Simulation summary

Crystal	System	Functional	Remark	Transition level above valence band of β-Ga2O3 (+1/0) [eV]
near-interface O vacancy in a-Al₂O₃/β-Ga₂O₃(2̄01)	distance to interface 2 = 3.4 Å, in a-Al₂O₃, Al coordination number 3	r2SCAN	one site in one model; a metastable level in HSE06; the same calculation in HSE06 missed its lab check	2.88